- Ba5Ca3Hf8O24 in Pmm2, temperature: 300: Boltzmann equation in PET-MAD, on a structure that the potential relaxed and DFT didn't share of the lattice thermal conductivity that is tunnelling between modes at 300 K by the Boltzmann equation in a learned potential 43.25 %, share of the heat-carrying phonons' scattering that is by four-phonon collisions at 300 K by the Boltzmann equation in a learned potential 8.7 %, free path beyond which half of the heat is carried at 300 K by the Boltzmann equation in a learned potential 5.5 nm, lattice thermal conductivity along a at 300 K by the Boltzmann equation in a learned potential 2.00 W/(m K), lattice thermal conductivity along b at 300 K by the Boltzmann equation in a learned potential 1.87 W/(m K), lattice thermal conductivity along c at 300 K by the Boltzmann equation in a learned potential 2.10 W/(m K)
- tetragonal CaSnSe2 in I41/amd, No. 141: hybrid DFT (HSE06) formation energy -1.3 eV per atom
- tetragonal Co3PtGa4 in P4/mmm, No. 123: DFT (r2SCAN) largest atomic moment 1.22 μB, magnetisation 0.04 T, size of the spin polarisation at Fermi level 11 %, lead of parallel spins over the best other order -10 meV per magnetic atom
- monoclinic Hf3C2O in C2/m, No. 12: DFT (r2SCAN) bulk modulus 231 GPa
- cubic Sc3GaO (221) in Pm-3m, No. 221: DFT (PBEsol) work function 3.2 eV
- tetragonal K2PtH4 in P4/mmm, No. 123: DFT (r2SCAN) magnetic moment 0.0 μB per atom
- triclinic SrMo2O4 in P-1, No. 2: hybrid DFT (HSE06) magnetic moment 0.0 μB per atom
- monoclinic GaSb3O6 (210) in P21/c, No. 14: r2SCAN+rVV10 ionization energy 6.0 eV
- monoclinic Zn3Si2O7 in P21, No. 4, temperature: 300: DFT (r2SCAN) lattice thermal conductivity in its best direction at 300 K by the Boltzmann equation in r2SCAN 9.46 W/(m K), mean lattice thermal conductivity with one isotope of each element at 300 K by the Boltzmann equation in r2SCAN 8.00 W/(m K), share of the heat-carrying phonons' scattering that is by four-phonon collisions at 300 K by the Boltzmann equation in r2SCAN 9.0 %, free path beyond which half of the heat is carried at 300 K by the Boltzmann equation in r2SCAN 115.7 nm, lattice thermal conductivity along a at 300 K by the Boltzmann equation in r2SCAN 8.51 W/(m K), lattice thermal conductivity along b at 300 K by the Boltzmann equation in r2SCAN 9.46 W/(m K)
- rhombohedral BaIn2P2 in R-3m, No. 166: r2SCAN+rVV10 bulk modulus 55 GPa
- trigonal La8Ti2Nb2W12O51 in P-3, No. 147, wavelength: 633, thickness: 10: DFT (r2SCAN) least plasma energy over polarisations 0.05 eV, ratio of the second-greatest to the greatest of the three principal plasma energies 1, width of the clear window above the lowest plasmon 1.77 eV, reflectance at 633 nm 22 %, plasmonic quality −ε1/ε2 at 633 nm 0.16, lightness L* 27
- tetragonal LaRhC in P42/mmc, No. 131: DFT (r2SCAN) shear modulus 42 GPa, Young's modulus 113 GPa
- monoclinic LiCr2Te4 in C2/m, No. 12: DFT (r2SCAN) bulk modulus 32 GPa
- orthorhombic SrW2O6 in Pbcn, No. 60, temperature: 300: r2SCAN+U share of the heat-carrying phonons' scattering that is by four-phonon collisions at 300 K by the Boltzmann equation in r2SCAN+U 4.7 %, free path beyond which half of the heat is carried at 300 K by the Boltzmann equation in r2SCAN+U 31.0 nm
- rhombohedral KGe2Si5Sb in R3m, No. 160: r2SCAN+rVV10 volume 24 Å³ per atom
- La3Ti2Ge2Si2N11 in P42bc: HSE06, on the structure from r2SCAN, of the electrons alone, at long wavelengths birefringence in HSE06 0.018, refractive index in HSE06 2.360